DFT results

## unsupported 5-cation-layer HfO$_{2}$ ($\bar{1}$11) slab cleaved from the monoclinic P21/c phase, 1 HF(ads) per side per cell, cell area 44 Å²
r²SCAN+rVV10 results
remark: not checked against measurements
mean F–cation distance for F atoms bonded to 1 cation at the surface: 2.02 Å
average partial charge (Bader) on surface F attached to 1 cation: -0.77 e
average metal–oxygen bond distance for surface O bonded to 3 cations: 2.12 Å
average Bader charge of 3-fold coordinated surface O: -1.31 e
average metal–oxygen bond distance for surface O bonded to 4 cations: 2.17 Å
average Bader charge of 4-fold coordinated surface O: -1.34 e

## unsupported 8-cation-layer (101) slab cleaved from ferroelectric o-Hf$_{0.5}$Zr$_{0.5}$O$_{2}$ (Pca21), c as the polar axis, Hf layers alternating with Zr layers, each surface carrying 1 adsorbed HF per 37 Å²
r²SCAN+rVV10 results
remark: not checked against measurements; it may have no barrier to the lower form; only metastable
average bond length of F bonded to 1 cation at the positive polar face: 1.95 Å
mean Bader charge, F with CN = 1 (cations), positive-polarization face: -0.74 e
mean d(M–O_3c) at the P⁺ surface: 2.12 Å
⟨q$_{Bader}$⟩ of O_3c at the positive polar surface: -1.30 e
average M–(μ_2-OH) bond length at the P+ surface: 2.20 Å
mean net charge from Bader analysis of OH with 2 cation neighbours on the polarisation's positive face: -0.69 e